Task: estimate the DFT-PBEsol result for Cu6NbY2 in P6/mmm.
Answer: elastic tensor component C33 134.2 GPa, elastic tensor component C44 41.73 GPa, isotropic Poisson ratio (VRH) 0.327, polycrystalline longitudinal sound velocity 4.703 km/s, aggregate shear-wave velocity VS 2.383 km/s and Debye temperature ΘD from the average sound velocity 318.8 K

Task: estimate the DFT-r2SCAN result for Cs3O2S2Ta in Imm2.
Answer: average volume per atom 35.4 Å3/atom

Task: estimate the HSEsol+SOC result for Ti2Au2AlIn in P-4m2.
Answer: softest optical mode frequency at q = 0 (negative if unstable) 98.26 cm⁻¹

Q: What does DFT-PBEsol give for AgCuGa2W4 in Pm ((001) in-plane biaxial strain of +3%)?
A: The near-Fermi-level density of states (DOS, window half-width ≈ 0.2 eV) is 0.470 states/eV per atom, the E_strain is 24.24 meV atom⁻¹ and the mean biaxial stress (tension positive) is 7.411 GPa.

Q: What does DFT-HSE06 give for Co2Pt3Ni2 in I4mm (-1.2% uniaxial strain along [110]) (remark: doubtful: the cell isn't fully relaxed)?
A: The theoretical Eg is 0.00 eV.

When Al3Ni5 (Cmmm) is measured, the Young's modulus is 196 GPa.
Q: What does DFT-PBEsol give for Al3Ni5 in P3m1?
A: The near-Fermi-level density of states (DOS, window half-width ≈ 0.2 eV) is 0.992 states/eV per atom, the spin polarization near EF is -49.68 %, the Hill shear modulus is 57.21 GPa, the Hill-averaged Young's modulus is 153.2 GPa, the elastic tensor component C11 is 227.0 GPa and the elastic tensor component C12 is 126.1 GPa.

Q: What does DFT-HSE06 give for Al3VZr2 in R-3m ((10-11)-layered antiferromagnetic order)?
A: The near-Fermi-level density of states (DOS, window half-width ≈ 0.4 eV) is 0.442 states/eV per atom and the largest single-site spin moment (m_max) is 1.925 Bohr magnetons.

Task: estimate the PET-OMat-S (machine-learned potential) result for Cu2Hf3Si4 in C2/m.
Answer: bulk elastic modulus 148 GPa